Computed values

formula & system & theory & result \\
\hline
Cl-terminated Si(001)-2×1 (except at the reaction site) & reaction SiH3Cl(g) → SiH3* + Cl* (dissociative adsorption) at the two atoms of one dimer (bare Si and bare Si), 2.36 nm² surface cell & r2SCAN+rVV10 & outward dipole change Δμ per cell (TS − initial surface) 0.27 e Å; net charge on the reacting Cl atom from Hirshfeld population analysis of the transition state 0.05 e; change in the cell's outward dipole (with the products adsorbed, from the surface before the step) 0.06 e Å \\
F-terminated α-cristobalite SiO2(101) (4.9 F nm⁻²) & etch step (*O)2SiF2 + CHF3(g) → (*O)SiF3 + *OCHF2 (CHF3 breaking the Si-O back bond; once the site has reacted with 1 HF), 1.63 nm² supercell & r2SCAN+rVV10 & change in outward dipole moment per cell from the initial surface to the adsorbed products -0.08 e Å \\